Compound	Space group	System	Theory	Remark	Result
Cd3SnS2Te2	P3m1	at 6 GPa	HSE06	-	calculated Eg 0.72 eV
ZnMg3SeS3	Pmm2	-	LDA	doubtful: it includes the strain energy of another functional's geometry	formation energy per atom -1.28 eV/atom